Computed values

crystal  space group  system  method  remark  result
CaIrNi  C2/m  neutral Ni on the Ir site, cell size N_atoms = 36  optB88-vdW  -  density of states within about 0.4 eV of the Fermi level 0.763 states/eV per atom
wurtzite ZnTe  -  substitutional Sn impurity at the Zn site, site fraction 1/18  GGA-PBEsol  -  substitution energy 1.53 eV
In₄BSb₅  Cm  neutral interstitial O atom, 30-atom simulation cell, with respect to the elemental phases  HSE06 hybrid DFT  doubtful: it includes the strain energy of another functional's geometry  defect formation energy -3.03 eV
Rb₂Ag₂ZrSe₂Te₂  C2  neutral Se on the Ag site (site 2 of 2), 36-atom simulation cell, with respect to the elemental phases  DFT-LDA  doubtful: it includes the strain energy of another functional's geometry  defect formation energy 1.21 eV
ErPd₃S₄  Pm3̄n  neutral Pd self-interstitial, 32-atom simulation cell, with respect to the elemental phases  GGA-PBEsol  -  defect formation energy 1.23 eV
Mg₂STe  R3m  neutral interstitial Cu atom, 64-atom simulation cell, with respect to the elemental phases  HSE06 hybrid DFT  doubtful: it includes the strain energy of another functional's geometry  defect formation energy 1.99 eV
Ba3SrPt4Te4  C2/m  -  GGA-PBEsol  -  volume 27.5 Å³/atom
RuIrCu₂Al₈  C222  neutral Cu on the Al site (next to 11 Al, 2 Cu and 2 Ru), cell size N_atoms = 36  HLE17  -  density of states within about 0.4 eV of the Fermi level 0.372 states/eV per atom